First-principles data

[r²SCAN] 4H-silicon carbide, C-site B neighboring Si-site P, 4H polytype, charge 0, on the C site with 4 Si at 1.89 Å and the Si site with 4 C at 1.88 to 1.89 Å, atom: C with 1 P at 1.84 Å and 3 Si at 1.91 to 1.92 Å, 1.8 Å from the defect: ground-state q_Bader(C) = -2.48 e, change in C Bader charge relative to the perfect crystal = 0.25 e
[r2SCAN on r2SCAN+rVV10 geometries] amorphous SiO2 with a surface OH density of 4.1 nm⁻², C atom (in C6H16N, which has no bond to the surface; bonded to 3 H and C; one of 3 alike) of reacted NEt3 (turned into C6H16N (with H from the slab, with no bond to the surface)), coverage = 0.69/nm2 (remark: one small patch, and a learned potential made the glass; the surface is metastable, as it has a lower form; other products may be lower): Bader atomic charge q(C) in the electronic ground state = 0.00 e, Bader charge on C in the core-hole state, including the charge of the hole = -1.12 e, Bader electrons gained by the adsorbate upon core-hole creation (overestimates the charge transfer) = 0.06, spread of initial-state C 1s binding-energy shifts over like sites (maximum minus minimum) = 0.32 eV